DFT (PBE) run on monoclinic Lu4GaNbO10 (Cc) finished: mean distance from the Ga site to its 4 nearest neighbours = 1.881 Å
DFT (r2SCAN) run on monoclinic ordered Ga0.875Al0.125N (Cm) finished: mean distance from the Ga site to its 4 nearest neighbours = 1.947 Å
DFT (PBE) run on monoclinic GaAl2N3 (Cm) finished: mean distance from the Ga site to its 4 nearest neighbours = 1.962 Å